First-principles data

Compound; Space group; Theory; Remark; Result
tetragonal LaRhSi; P4/nmm; DFT-HSE06; doubtful: it relaxed to a cell whose proportions differ from the given one's by over 8%; "elastic tensor component C44 38.66 GPa; Poisson's ratio (Hill) 0.184; speed of sound (longitudinal, polycrystalline) 4.311 km/s; transverse sound velocity v_t of the polycrystalline aggregate 2.683 km/s; elastic Debye temperature θ_D 314.0 K"
cubic NaAg3ZrSe4; P-43m; DFT-PBEsol; -; "elastic tensor component C44 6.89 GPa; Poisson's ratio (Hill) 0.370; speed of sound (longitudinal, polycrystalline) 3.099 km/s; transverse sound velocity v_t of the polycrystalline aggregate 1.407 km/s; elastic Debye temperature θ_D 157.8 K"
rhombohedral SnGe3Si2N8; R3m; PET-OMat-S (machine-learned potential); -; "elastic tensor component C44 130.1 GPa; Poisson's ratio (Hill) 0.220; H_V (empirical estimate) 23.28 GPa; speed of sound (longitudinal, polycrystalline) 8.551 km/s; transverse sound velocity v_t of the polycrystalline aggregate 5.122 km/s; elastic Debye temperature θ_D 778.2 K"
rhombohedral Cd4ZnS2Te3; R3m; Stillinger-Weber (force field); -; "elastic tensor component C44 23.23 GPa; Poisson's ratio (Hill) 0.286; speed of sound (longitudinal, polycrystalline) 3.852 km/s; transverse sound velocity v_t of the polycrystalline aggregate 2.107 km/s; elastic Debye temperature θ_D 227.8 K"
InPbSb; P63mc; PET-MAD-S 1.6 (machine-learned potential); -; "elastic tensor component C44 24.46 GPa; Poisson's ratio (Hill) 0.277; speed of sound (longitudinal, polycrystalline) 2.720 km/s; transverse sound velocity v_t of the polycrystalline aggregate 1.510 km/s; elastic Debye temperature θ_D 158.0 K"
tetragonal NaLiCuPS4; I-4; PET-OMAD-S+D3(BJ) (machine-learned potential); doubtful: it relaxed to a cell whose proportions differ from the given one's by over 8%; "elastic tensor component C44 25.27 GPa; maximum zone-centre vibrational frequency of the computational cell 533.4 cm-1; Poisson's ratio (Hill) 0.329; speed of sound (longitudinal, polycrystalline) 4.784 km/s; transverse sound velocity v_t of the polycrystalline aggregate 2.415 km/s; elastic Debye temperature θ_D 307.7 K"
tetragonal ZrV3Ru4; P4/mmm; MACE-MPA-0 (machine-learned potential); -; "elastic tensor component C44 36.72 GPa; Poisson's ratio (Hill) 0.368; speed of sound (longitudinal, polycrystalline) 5.036 km/s; transverse sound velocity v_t of the polycrystalline aggregate 2.304 km/s; elastic Debye temperature θ_D 314.8 K"
cubic LiCuTe; F-43m; DFT-PBEsol; -; "elastic tensor component C44 30.25 GPa; Poisson's ratio (Hill) 0.311; speed of sound (longitudinal, polycrystalline) 3.888 km/s; transverse sound velocity v_t of the polycrystalline aggregate 2.036 km/s; elastic Debye temperature θ_D 252.3 K"
tetragonal V2RhSi2; P4/mbm; PET-OMat-S (machine-learned potential); -; "elastic tensor component C44 126.0 GPa; Poisson's ratio (Hill) 0.269; speed of sound (longitudinal, polycrystalline) 6.814 km/s; transverse sound velocity v_t of the polycrystalline aggregate 3.833 km/s; elastic Debye temperature θ_D 533.9 K"
tetragonal Cd2Zn3S4Se; I-4m2; MACE-MPA-0+D3(BJ) (machine-learned potential); -; "elastic tensor component C44 16.98 GPa; Poisson's ratio (Hill) 0.379; speed of sound (longitudinal, polycrystalline) 4.384 km/s; transverse sound velocity v_t of the polycrystalline aggregate 1.936 km/s; elastic Debye temperature θ_D 231.5 K"
rhombohedral Ni3Zn3Si; R-3m; PET-OMat-S (machine-learned potential); -; "elastic tensor component C44 43.53 GPa; Poisson's ratio (Hill) 0.357; speed of sound (longitudinal, polycrystalline) 5.173 km/s; transverse sound velocity v_t of the polycrystalline aggregate 2.437 km/s; elastic Debye temperature θ_D 347.1 K"
cubic TaCr2Mn; F-43m; DFT-HSE06; -; "elastic tensor component C44 85.07 GPa; Poisson's ratio (Hill) 0.302; speed of sound (longitudinal, polycrystalline) 6.111 km/s; transverse sound velocity v_t of the polycrystalline aggregate 3.252 km/s; elastic Debye temperature θ_D 464.4 K"
B7NP6; R3; PET-OMat-S+D3(BJ) (machine-learned potential); -; "elastic tensor component C44 161.8 GPa; Poisson's ratio (Hill) 0.130; H_V (empirical estimate) 26.23 GPa; speed of sound (longitudinal, polycrystalline) 11.46 km/s; transverse sound velocity v_t of the polycrystalline aggregate 7.479 km/s; elastic Debye temperature θ_D 1114 K"
AuPd2Zn; P4/mmm; DFT-PBEsol; -; "elastic tensor component C44 92.21 GPa; ħω_p (directional average) 6.080 eV; intraband plasma frequency ω_p (E ∥ ab) 5.563 eV; Drude plasma energy ħω_p along the c axis 7.002 eV; product of resistivity and electron mean free path along the c direction 7.786 10⁻¹⁶ Ω m²; Poisson's ratio (Hill) 0.393"
rhombohedral TlAlPAs; R3m; SevenNet-l3i5 (machine-learned potential); -; "elastic tensor component C44 22.54 GPa; Poisson's ratio (Hill) 0.282; speed of sound (longitudinal, polycrystalline) 4.084 km/s; transverse sound velocity v_t of the polycrystalline aggregate 2.249 km/s; elastic Debye temperature θ_D 252.0 K"
tetragonal CaMg2NP; P4/mmm; PET-OMat-S+D3(BJ) (machine-learned potential); -; "elastic tensor component C44 57.17 GPa; Poisson's ratio (Hill) 0.192; speed of sound (longitudinal, polycrystalline) 8.049 km/s; transverse sound velocity v_t of the polycrystalline aggregate 4.972 km/s; elastic Debye temperature θ_D 645.8 K"